NaY(CO₃)F₂ [Pnma] was studied in r2SCAN, where its main Raman peak position equals 1121 cm⁻¹, its area fraction of the most intense Raman line in per cent equals 17, its scattering efficiency of the most intense Raman band equals 17 ×10⁻⁹ per cm per sr, its total Raman scattering efficiency equals 99 ×10⁻⁹ per cm per sr and its average electronic dielectric constant equals 2.45.
orthorhombic Sb2Se3 [Pnma] was studied in r2SCAN+rVV10 and r2SCAN, where its main Raman peak position equals 195 cm⁻¹, its area fraction of the most intense Raman line in per cent equals 38, its scattering efficiency of the most intense Raman band equals 79000 ×10⁻⁹ per cm per sr, its total Raman scattering efficiency equals 210000 ×10⁻⁹ per cm per sr and its average electronic dielectric constant equals 14.95. Experimentally, it has an electronic permittivity of 13.7 (in the basal plane).
defect chalcopyrite zinc aluminum selenide was studied in r2SCAN, where its main Raman peak position equals 140 cm⁻¹, its area fraction of the most intense Raman line in per cent equals 69, its scattering efficiency of the most intense Raman band equals 1200 ×10⁻⁹ per cm per sr, its total Raman scattering efficiency equals 1700 ×10⁻⁹ per cm per sr and its average electronic dielectric constant equals 5.64.
Within r2SCAN, CsSb₂F₇ [C2/c] is found to have a main Raman peak position of 572 cm⁻¹, an area fraction of the most intense Raman line in per cent of 39, a scattering efficiency of the most intense Raman band of 84 ×10⁻⁹ per cm per sr, a total Raman scattering efficiency of 210 ×10⁻⁹ per cm per sr and an average electronic dielectric constant of 2.48.
FeTa₂S₆ [Cm] was studied in r2SCAN+rVV10 and r2SCAN, where its main Raman peak position equals 414 cm⁻¹, its area fraction of the most intense Raman line in per cent equals 24, its scattering efficiency of the most intense Raman band equals 2500 ×10⁻⁹ per cm per sr, its total Raman scattering efficiency equals 11000 ×10⁻⁹ per cm per sr and its average electronic dielectric constant equals 11.74.
Within r2SCAN, YNbRh2Sb2 [Pmn21] is found to have a main Raman peak position of 243 cm⁻¹, an area fraction of the most intense Raman line in per cent of 18, a scattering efficiency of the most intense Raman band of 2500 ×10⁻⁹ per cm per sr, a total Raman scattering efficiency of 14000 ×10⁻⁹ per cm per sr and an average electronic dielectric constant of 16.75.
Within r2SCAN, MgIn2O4 [P4122] is found to have a main Raman peak position of 667 cm⁻¹, an area fraction of the most intense Raman line in per cent of 23, a scattering efficiency of the most intense Raman band of 77 ×10⁻⁹ per cm per sr, a total Raman scattering efficiency of 340 ×10⁻⁹ per cm per sr and an average electronic dielectric constant of 4.01.
MgCu2-type BaRh₂ was studied in r2SCAN, where its main Raman peak position equals 121 cm⁻¹.
ordered Hf₀.₈₇₅Ti₀.₁₂₅O₂ [P1] was studied in r2SCAN, where its main Raman peak position equals 150 cm⁻¹, its area fraction of the most intense Raman line in per cent equals 6, its scattering efficiency of the most intense Raman band equals 66 ×10⁻⁹ per cm per sr, its total Raman scattering efficiency equals 1100 ×10⁻⁹ per cm per sr and its average electronic dielectric constant equals 4.94.
wollastonite (calcium metasilicate) [P1̄] was studied in r2SCAN, where its main Raman peak position equals 968 cm⁻¹, its area fraction of the most intense Raman line in per cent equals 23, its scattering efficiency of the most intense Raman band equals 20 ×10⁻⁹ per cm per sr, its total Raman scattering efficiency equals 87 ×10⁻⁹ per cm per sr and its average electronic dielectric constant equals 2.71.
Within r2SCAN, α-barium pentafluoroaluminate is found to have a main Raman peak position of 492 cm⁻¹, an area fraction of the most intense Raman line in per cent of 19, a scattering efficiency of the most intense Raman band of 5.3 ×10⁻⁹ per cm per sr, a total Raman scattering efficiency of 27 ×10⁻⁹ per cm per sr and an average electronic dielectric constant of 2.21.
TiP₂S₆ [Fdd2] was studied in r2SCAN+rVV10 and r2SCAN, where its main Raman peak position equals 391 cm⁻¹, its area fraction of the most intense Raman line in per cent equals 22, its scattering efficiency of the most intense Raman band equals 1700 ×10⁻⁹ per cm per sr, its total Raman scattering efficiency equals 7500 ×10⁻⁹ per cm per sr and its average electronic dielectric constant equals 5.89.
Within r2SCAN, melilite-type La₂Be₂GeO₇ is found to have a main Raman peak position of 802 cm⁻¹, an area fraction of the most intense Raman line in per cent of 28, a scattering efficiency of the most intense Raman band of 66 ×10⁻⁹ per cm per sr, a total Raman scattering efficiency of 240 ×10⁻⁹ per cm per sr and an average electronic dielectric constant of 3.66.
aluminum niobate [Pnc2] was studied in r2SCAN, where its main Raman peak position equals 764 cm⁻¹, its area fraction of the most intense Raman line in per cent equals 29, its scattering efficiency of the most intense Raman band equals 320 ×10⁻⁹ per cm per sr, its total Raman scattering efficiency equals 1100 ×10⁻⁹ per cm per sr and its average electronic dielectric constant equals 4.68.
Within r2SCAN, lithium hexafluoroniobate [R3̄] is found to have a main Raman peak position of 686 cm⁻¹, an area fraction of the most intense Raman line in per cent of 46, a scattering efficiency of the most intense Raman band of 70 ×10⁻⁹ per cm per sr, a total Raman scattering efficiency of 150 ×10⁻⁹ per cm per sr and an average electronic dielectric constant of 2.20.
Within r2SCAN, ordered Ge₀.₂₅Si₀.₇₅O₂ [P3₂21] is found to have a main Raman peak position of 455 cm⁻¹, an area fraction of the most intense Raman line in per cent of 51, a scattering efficiency of the most intense Raman band of 69 ×10⁻⁹ per cm per sr, a total Raman scattering efficiency of 130 ×10⁻⁹ per cm per sr and an average electronic dielectric constant of 2.50.
perovskite YGaO3 [Pnma] was studied in r2SCAN, where its main Raman peak position equals 509 cm⁻¹, its area fraction of the most intense Raman line in per cent equals 15, its scattering efficiency of the most intense Raman band equals 21 ×10⁻⁹ per cm per sr, its total Raman scattering efficiency equals 140 ×10⁻⁹ per cm per sr and its average electronic dielectric constant equals 4.20.
YGa2 [P6/mmm] was studied in r2SCAN, where its main Raman peak position equals 275 cm⁻¹.
Within r2SCAN+rVV10 and r2SCAN, BaSrTeSe [R3m] is found to have a main Raman peak position of 144 cm⁻¹, an area fraction of the most intense Raman line in per cent of 47, a scattering efficiency of the most intense Raman band of 52 ×10⁻⁹ per cm per sr, a total Raman scattering efficiency of 110 ×10⁻⁹ per cm per sr and an average electronic dielectric constant of 5.15.
Within r2SCAN, Ba3Ga3TaSi2O14 [P321] is found to have a main Raman peak position of 509 cm⁻¹, an area fraction of the most intense Raman line in per cent of 19, a scattering efficiency of the most intense Raman band of 37 ×10⁻⁹ per cm per sr, a total Raman scattering efficiency of 200 ×10⁻⁹ per cm per sr and an average electronic dielectric constant of 3.31.
HfZrO4 [I41md] was studied in r2SCAN, where its main Raman peak position equals 307 cm⁻¹, its area fraction of the most intense Raman line in per cent equals 52, its scattering efficiency of the most intense Raman band equals 300 ×10⁻⁹ per cm per sr, its total Raman scattering efficiency equals 570 ×10⁻⁹ per cm per sr and its average electronic dielectric constant equals 4.91.
Within r2SCAN+rVV10 and r2SCAN, CaAl2Se4 [Cccm] is found to have a main Raman peak position of 218 cm⁻¹, an area fraction of the most intense Raman line in per cent of 56, a scattering efficiency of the most intense Raman band of 1300 ×10⁻⁹ per cm per sr, a total Raman scattering efficiency of 2300 ×10⁻⁹ per cm per sr and an average electronic dielectric constant of 5.38.
AlB2-type titanium diboride [P6/mmm] was studied in r2SCAN, where its main Raman peak position equals 890 cm⁻¹.
LaV₃O₉ [C222₁] was studied in r2SCAN, where its main Raman peak position equals 995 cm⁻¹, its area fraction of the most intense Raman line in per cent equals 22, its scattering efficiency of the most intense Raman band equals 350 ×10⁻⁹ per cm per sr, its total Raman scattering efficiency equals 1600 ×10⁻⁹ per cm per sr and its average electronic dielectric constant equals 3.67.